Simulation summary

We ran r²SCAN+rVV10 on wurtzite ZnO with Li on 8.33% of the cation sites and Al on 8.33% of the cation sites (stress-free, one quasi-random Zn40Li4Al4O48 cell, uniform polarization reversal through the layered hexagonal structure) (remark: not checked against measurements) and found that its barrier height for polarization switching is 68.1 meV per formula unit, its reaction energy of polarization switching, E_final − E_initial, without dopant rearrangement is -0.3 meV per formula unit and its Ps = ΔP/2 along the c axis is 85.2 μC/cm2. We ran r²SCAN+rVV10 on polar orthorhombic (Pca21) ZrO2 with Ge on 3.12% of the cation sites and Ti on 3.12% of the cation sites (stress-free, one quasi-random Zr30GeTiO64 cell, uniform polarization reversal with oxygen crossing the cation planes, through Pbcm) (remark: not checked against measurements) and found that its barrier height for polarization switching is 129.6 meV per formula unit, its reaction energy of polarization switching, E_final − E_initial, without dopant rearrangement is -0.2 meV per formula unit and its Ps = ΔP/2 along the c axis is 72.7 μC/cm2.